Computed values

Q: What does TM give for RuTa₁₅ (space group Pm3̄m)?
A: The density of electronic states g(E) within roughly 0.4 eV on either side of the Fermi level is 1.180 states/eV per atom.

Q: What does HSE06 give for a neutral Si vacancy (site 6 of 8) in Si8Ge5Sn3 (space group P1) (32-atom cell)?
A: The density of electronic states g(E) within roughly 0.4 eV on either side of the Fermi level is 0.139 states/eV per atom.

Task: estimate the rev-vdW-DF2 result for Ti₄HfSe₅Te₅ (space group P3m1).
Answer: density of electronic states g(E) within roughly 0.4 eV on either side of the Fermi level 0.487 states/eV per atom

Task: estimate the HSE06 result for B substituting for C in CaC6 (space group P63/mmc) (2.08% B).
Answer: density of electronic states g(E) within roughly 0.4 eV on either side of the Fermi level 0.165 states/eV per atom

Q: What does PBEsol give for the neutral Sn vacancy in SnGe₅Si₂ (space group Pmm2) (supercell of 32 atoms)?
A: The density of electronic states g(E) within roughly 0.4 eV on either side of the Fermi level is 0.202 states/eV per atom.

Task: estimate the r²SCAN result for Zn substituting for Ni (site 3 of 3) in Mn2Ni5Ge (space group Pbam) (1 in 20).
Answer: density of electronic states g(E) within roughly 0.4 eV on either side of the Fermi level 0.416 states/eV per atom, degree of spin polarisation around E_F -16.21 %, total spin magnetic moment of the cell 41.23 μ_B and largest on-site spin moment 3.779 μ_B

Q: What does r²SCAN give for a Pt atom occupying an Au lattice site (next to 11 Au and 1 Ti) in Au₈Ti (space group I4/mmm) (1 out of 24)?
A: The density of electronic states g(E) within roughly 0.4 eV on either side of the Fermi level is 0.644 states/eV per atom.

Task: estimate the HSE06 result for Au₅Ta (space group P4/mmm).
Answer: density of electronic states g(E) within roughly 0.4 eV on either side of the Fermi level 0.356 states/eV per atom